Simulation summary

## CsRbO6Cl2 (R3m)
MACE-MPA-0 (machine-learned potential) results
volume per atom: 21 Å3/atom